Computed values

When Ca3Ag2Al9 (Immm) is calculated with r²SCAN, the imaginary part of the interband dielectric function at 3 eV is 17 and the imaginary part of the interband dielectric function at 5 eV is 4.2.
We ran r²SCAN on Ag2Au3 (P4/m) and found that its imaginary part of the interband dielectric function at 0.5 eV is 43, its imaginary part of the interband dielectric function at 0.75 eV is 17, its imaginary part of the interband dielectric function at 1 eV is 13, its imaginary part of the interband dielectric function at 1.25 eV is 6.2, its imaginary part of the interband dielectric function at 1.5 eV is 3.1 and its imaginary part of the interband dielectric function at 2 eV is 1.3.
We ran r²SCAN on Ag5Mg2Sn2 (Amm2) and found that its imaginary part of the interband dielectric function at 0.5 eV is 49, its imaginary part of the interband dielectric function at 0.75 eV is 51, its imaginary part of the interband dielectric function at 1 eV is 46, its imaginary part of the interband dielectric function at 1.25 eV is 41, its imaginary part of the interband dielectric function at 1.5 eV is 35 and its imaginary part of the interband dielectric function at 2 eV is 22.
When Ba3N2Si2 (P2_1/m) is calculated with r2SCAN+rVV10, the imaginary part of the interband dielectric function at 3 eV is 6.8 and the imaginary part of the interband dielectric function at 5 eV is 5.6.
We ran r²SCAN on AuGaPdSc (F-43m) and found that its imaginary part of the interband dielectric function at 3 eV is 8.5 and its imaginary part of the interband dielectric function at 5 eV is 9.9.
We ran r²SCAN on Fe4TiZr (F-43m) and found that its imaginary part of the interband dielectric function at 3 eV is 17 and its imaginary part of the interband dielectric function at 5 eV is 10.
We ran r²SCAN on Ca3Sn4 (Immm) and found that its imaginary part of the interband dielectric function at 0.5 eV is 20, its imaginary part of the interband dielectric function at 0.75 eV is 15, its imaginary part of the interband dielectric function at 1 eV is 16, its imaginary part of the interband dielectric function at 1.25 eV is 15, its imaginary part of the interband dielectric function at 1.5 eV is 9.5 and its imaginary part of the interband dielectric function at 2 eV is 16.
We ran r²SCAN on Pd9AgZn2 (P4/mmm) and found that its imaginary part of the interband dielectric function at 0.5 eV is 137, its imaginary part of the interband dielectric function at 0.75 eV is 51, its imaginary part of the interband dielectric function at 1 eV is 27, its imaginary part of the interband dielectric function at 1.25 eV is 22, its imaginary part of the interband dielectric function at 1.5 eV is 20 and its imaginary part of the interband dielectric function at 2 eV is 17.
We ran r²SCAN on CuTi2Zr (P4/mmm) and found that its imaginary part of the interband dielectric function at 3 eV is 12 and its imaginary part of the interband dielectric function at 5 eV is 9.7.
We ran r2SCAN+U on CaFe2O4-type NaO4Ti2 and found that its imaginary part of the interband dielectric function at 3 eV is 0.35 and its imaginary part of the interband dielectric function at 5 eV is 6.7.
When Ge2MnTi2 (P4/mbm) is calculated with r²SCAN, the imaginary part of the interband dielectric function at 0.5 eV is 42, the imaginary part of the interband dielectric function at 0.75 eV is 32, the imaginary part of the interband dielectric function at 1 eV is 32, the imaginary part of the interband dielectric function at 1.25 eV is 31, the imaginary part of the interband dielectric function at 1.5 eV is 24 and the imaginary part of the interband dielectric function at 2 eV is 18.
When Rh6Zn5Zr (Cmmm) is calculated with r²SCAN, the imaginary part of the interband dielectric function at 0.5 eV is 76, the imaginary part of the interband dielectric function at 0.75 eV is 36, the imaginary part of the interband dielectric function at 1 eV is 25, the imaginary part of the interband dielectric function at 1.25 eV is 21, the imaginary part of the interband dielectric function at 1.5 eV is 21 and the imaginary part of the interband dielectric function at 2 eV is 18.